Calculated properties

Calculations on MoO2I2 in #15 with rVV10 (remark: without LO-TO splitting) yield a top zone-centre optical mode of 767 cm-1.

Calculations on MgInGaTe2S2 in #1 with DFT (PBEsol) yield a shear sound speed (polycrystalline) of 1.893 km/s and a Debye temperature from elastic wave velocities of 207.2 K.

Calculations on Cs2Rb2NaAg3S4 in Fmm2 with MVS yield a hole effective mass m_h* harmonically averaged over directions of 1.093 m₀.

Calculations on Ge3SeS5 in #146 (in the Pt3SeS5 lattice) with r²SCAN+D3(BJ) yield a calculated VBM–CBM gap of 0.00 eV.

Calculations on La2YFe2RuSi6 in #12 with hybrid DFT (HSE06) yield a calculated VBM–CBM gap of 0.00 eV.

With MACE-MPA-0 (machine-learned potential), we obtain for KCl2 in I4/mmm (remark: without LO-TO splitting) a top zone-centre optical mode of 381 cm-1.

With PET-MAD-S 1.6 (machine-learned potential), we obtain for Ti4As4Te3Se in #5 a shear sound speed (polycrystalline) of 2.884 km/s and a Debye temperature from elastic wave velocities of 349.5 K.

Calculations on CoCuIn3 in P3m1 with DFT (PBEsol) (remark: without LO-TO splitting) yield a top zone-centre optical mode of 211 cm-1.

Calculations on W2CoRh in #25 with PET-OMat-S (machine-learned potential) yield a volume of 14.1 A^3/atom.

With hybrid DFT (HSE06), we obtain for Ca2SSe in #166 (-0.75% uniaxial deformation along [0001]) a calculated lowest direct bandgap of 4.018 eV.

With TM, we obtain for CdBeSSe in #8 a calculated lowest direct bandgap of 1.643 eV.

With MACE-MPA-0 (machine-learned potential), we obtain for TiCoRuCu in F-43m (remark: without LO-TO splitting) a top zone-centre optical mode of 207 cm-1.